Calculated properties

According to HSE06@PBE, the (11-20) surface of Cs2HF in R-3m (4.3 Å film) has an electron affinity of 0.62 eV.
At the DFT (r2SCAN) level, the (010) surface of Ge5Si in Imm2 (12.1 Å film, hydrogen-capped) shows an electron affinity of 3.41 eV.
According to r2SCAN+D3(BJ)-ATM, a two-dimensional structure of Zr8N8Cl6IBr (remark: doubtful) has an electron affinity of 4.56 eV.
According to hybrid DFT (HSE06), the (10-10) surface of wurtzite BP in P63mc (11.0 Å film) has an electron affinity of 4.21 eV.
At the rev-vdW-DF2 level, a two-dimensional structure of orthorhombic palladium disulfide in Pbca (2L) shows an electron affinity of 4.70 eV.
According to DFT-PBEsol, the (010) surface plane of alumotantite (aluminium tantalate) (16.9 Å thick film) has an electron affinity of 3.79 eV.
At the hybrid DFT (HSE06) level, a two-dimensional structure of monoclinic Hf3TiS8 in P2/m (1 layer thick) shows an electron affinity of 5.15 eV.
At the DFT-PBEsol level, rock-salt cesium chloride (110) (7.3 Å thick film) shows an electron affinity of 1.35 eV.
At the HSE06@PBE level, the (11-20) surface of InAlN2 in P3m1 (8.3 Å film) shows an electron affinity of 4.02 eV.
According to DFT-PBE, tetragonal NaInTe2 (101) in I4/mcm (8.1 Å thick film) has an electron affinity of 3.82 eV.
At the PBEsol+D3 level, the (100) surface of orthorhombic MgSiN2 in Pna21 (7.9 Å film) shows an electron affinity of 2.43 eV.
At the HSE06@PBE level, trigonal BaAg2S2 (11-20) in P-3m1 (8.8 Å thick film) shows an electron affinity of 2.78 eV.
At the hybrid DFT (HSE06) level, a sheet of SnPtSSe3 in Pm (4 layers) (remark: doubtful) shows an electron affinity of 4.48 eV.
At the DFT-PBE level, a (10-10)-oriented slab of zinc(II) oxide (ZnO) (~11 Å thick, outermost Zn replaced by Cd) shows an electron affinity of 4.63 eV.
At the PBE+D3(BJ) level, a two-dimensional structure of orthorhombic W2S3Te in Pmn21 (3L) (remark: doubtful) shows an electron affinity of 5.70 eV.
According to DFT-PBE, the (110) surface of HfSiO4 in I41/amd (9.3 Å film) has an electron affinity of 3.43 eV.
According to rev-vdW-DF2, a two-dimensional structure of rhombohedral bismuth(III) sulfide (Bi2S3) in R-3m (3L) has an electron affinity of 5.56 eV.
According to PBEsol+U, orthorhombic Zn3S2Se (010) in Imm2 (11.6 Å thick film) has an electron affinity of 3.70 eV.
At the DFT (LDA) level, a two-dimensional structure of rhombohedral PbHgSe2 in R3m (3L) (remark: doubtful) shows an electron affinity of 4.90 eV.
According to DFT (r2SCAN), a two-dimensional structure of Ge4H (H → Cl in the outermost H layer) has an electron affinity of 5.79 eV.
According to DFT-PBEsol, orthorhombic Mg3SSeTe (100) in Imm2 (6.4 Å thick film) has an electron affinity of 3.34 eV.
According to HSE06@PBE, Pb substituting for Ge in a sheet of germanium monosulfide (GeS) (site fraction 1/16) (remark: doubtful) has an electron affinity of 3.11 eV.
According to DFT (LDA), β-NaFeO2-type zinc germanium nitride (100) (8.2 Å thick film) has an electron affinity of 4.72 eV.
At the DFT-PBEsol level, a (0001)-oriented slab of silicon dioxide (SiO2) (~7 Å thick, outermost O replaced by S) shows an electron affinity of 4.36 eV.
According to DFT (r2SCAN), the (110) surface of zinc-blende SnC in F-43m (7.2 Å film, hydrogen-capped) has an electron affinity of 2.30 eV.
At the LAK level, rhombohedral GaBP2 (11-20) in R3m (7.1 Å thick film) shows an electron affinity of 4.50 eV.
At the DFT (r2SCAN) level, a two-dimensional structure of Bi2Sb2S3Te3 shows an electron affinity of 4.72 eV.
At the DFT-PBE level, cubic rubidium selenide (111) (13.8 Å thick film) shows an electron affinity of 1.31 eV.
According to DFT (LDA), the (010) surface of ZrHfO4 in Pmmn (5.3 Å film) has an electron affinity of 2.40 eV.
According to DFT (LDA), a two-dimensional structure of 4H-tin(IV) sulfide (3L) has an electron affinity of 5.66 eV. When SnS2 (P-3m1) is measured, the electron affinity is 4.16 eV (single crystal, 300 K, slight surface contamination, possible band bending, XPS and IPES).
According to DFT-PBEsol, a neutral N-on-B antisite defect in a sheet of boron nitride (BN) (32-atom supercell) has an electron affinity of 1.39 eV.
At the DFT-PBE level, a sheet of Hf2SeS3 shows an electron affinity of 5.18 eV.